Simulation summary

TASK predicts that S on O's site near the interface of amorphous Al2O3 on monolayer MoS2 (1.0 Å into the amorphous Al2O3 from interface 1, at a site bonded to 3 Al) (remark: one site in one model; includes a wider rearrangement of the stack; not converged with the cell's size; the same calculation in HSE06 missed its lab check) has a trap level E_t(+2/0) measured from E_V of the MoS2 monolayer of 0.24 eV.
HISS gives an O vacancy near the interface between amorphous HfO2 and monolayer MoS2, HfO2 on top (4.2 Å into the amorphous HfO2 from interface 1, at a site bonded to 3 Hf) (remark: one site in one model; one charge is only metastable; a lower structure may be missing; the same calculation in HSE06 missed its lab check) a trap level E_t(+2/+1) measured from E_V of the MoS2 monolayer of 2.93 eV and a trap level E_t(+2/0) measured from E_V of the MoS2 monolayer of 2.92 eV.
HSE06+D3(BJ) predicts that an S vacancy with added 2 F near the interface of amorphous SiO2 on monolayer MoS2 (1.5 Å into the monolayer MoS2 from interface 1) (remark: one site in one model; a metastable level; this method missed its lab check) has a trap level E_t(+2/+1) measured from E_V of the MoS2 monolayer of 0.27 eV.